First-principles data

Task: estimate the HSE06+D3(BJ)//r2SCAN+rVV10 result for a single Ir adatom on Si(100)-(2×1), with one OH and one H on each dimer, and every OH on the same side of the row (including any reaction with the surface) (remark: the same calculation in r2SCAN+rVV10 missed its lab check; an atom lies within the surface; it reacts with the surface, and a lower structure may well be missing).
Answer: binding energy relative to the free atom (positive = bound) 5.73 eV

Q: What does RPBE give for a single Ti adatom on TiN(111), with a full layer of NH in the places of the next N (including any reaction with the surface) (remark: the same calculation in r2SCAN+rVV10 missed its lab check; it reacts with the surface, and a lower structure may well be missing; an idealized termination)?
A: The binding energy relative to the free atom (positive = bound) is 4.68 eV.